Task: estimate the r2SCAN result for Ga3Al2Sb5 (Imm2) (remark: without LO-TO splitting).
Answer: ω_max(Γ) 321 1/cm

Q: What does PBEsol give for intermetallic LiVPd2 (#123) (remark: without LO-TO splitting)?
A: The ω_max(Γ) is 413 1/cm.

Task: estimate the r2SCAN result for Ge2 P3 Sb1 Zn2 (#5) (-1.2% uniaxial strain along [010]) (remark: without LO-TO splitting).
Answer: ω_max(Γ) 372 1/cm

Q: What does LDA give for Br2 Cl1 In1 Mg1 (#123) (+3% uniaxial strain along [110]) (remark: without LO-TO splitting)?
A: The ω_max(Γ) is 378 1/cm.

Q: What does r2SCAN give for barium lanthanum palladium phosphide (BaLaPd2P2) (#164) (at 3 GPa) (remark: without LO-TO splitting)?
A: The ω_max(Γ) is 290 1/cm.

Task: estimate the PBEsol result for Ge1 Hf1 N2 O1 (#107) (remark: without LO-TO splitting).
Answer: ω_max(Γ) 857 1/cm

Q: What does EAM (force field) give for L12 Ni3Fe (#221) (-2% uniaxial strain along [110]) (remark: without LO-TO splitting)?
A: The ω_max(Γ) is 322 1/cm.

Task: estimate the PET-MAD-S 1.6 (machine-learned potential) result for ordered Mg0.25Hg0.75S (#115) (remark: without LO-TO splitting).
Answer: ω_max(Γ) 346 1/cm

Task: estimate the MACE-MPA-0 (machine-learned potential) result for Ge1 Si1 W1 (#107) (remark: without LO-TO splitting).
Answer: ω_max(Γ) 302 1/cm

Q: What does r2SCAN give for AuCuIn4 (P4/mmm) (+1% biaxial strain in the (110) plane) (remark: without LO-TO splitting)?
A: The ω_max(Γ) is 162 1/cm.

Q: What does r2SCAN give for L12 CrPt3 (#221) (+2.25% biaxial strain in the (110) plane, other dimensions held) (remark: without LO-TO splitting)?
A: The ω_max(Γ) is 192 1/cm.

Task: estimate the PBEsol result for Cd8 S6 Se1 Te1 (#6) (remark: without LO-TO splitting).
Answer: ω_max(Γ) 288 1/cm